First-principles data

C2 In4 Se1 Sn1 [P$\bar{6}$m2] was studied in optB86b-vdW, where its mean atomic volume equals 19 Å^3/atom. Within RPA@r2SCAN, B1 H5 Mg1 [C2/c] is found to have a heat of formation of -0.2 eV atom⁻¹.